First-principles data

Sr2Mg5Ga3 (Amm2)
functional: PBEsol
remark: doubtful: the cell and its end members may not have kept one structure
energy of mixing from SrGa4 and SrMg4 in the I4/mmm structure: -91.32 meV/atom